Computed values

formula	case	method	result
wurtzite ZnO containing 33.3 at.% magnesium relative to total cations	(0001)-oriented film at 0% epitaxial strain, biaxial, one Zn32Mg16O48 special quasirandom structure, uniform switching through the hexagonal layered (h-BN-type) phase	GGA-PBEsol	spontaneous polarization (half the charge switched along c) 82.5 μC/cm²
wurtzite GaN with Gd on 41.7% of the cation sites	stress-free, one quasi-random Ga28Gd20N48 cell, uniform polarization reversal through the layered hexagonal structure	GGA-PBEsol	spontaneous polarization (half the charge switched along c) 102.0 μC/cm²
wurtzite AlN containing 4.17 at.% boron relative to total cations	(0001)-oriented film at +3% epitaxial strain, biaxial, one Al46B2N48 special quasirandom structure, uniform switching through the hexagonal layered (h-BN-type) phase	LDA	spontaneous polarization (half the charge switched along c) 123.0 μC/cm²
wurtzite ZnO containing 16.7 at.% magnesium relative to total cations	(0001)-oriented film at -2% epitaxial strain, biaxial, one Zn40Mg8O48 special quasirandom structure, uniform switching through the hexagonal layered (h-BN-type) phase	r2SCAN+rVV10	spontaneous polarization (half the charge switched along c) 93.1 μC/cm²; mean travel of the anions relative to the cations 1.367 Å; effective charge of an anion over its travel -1.95 e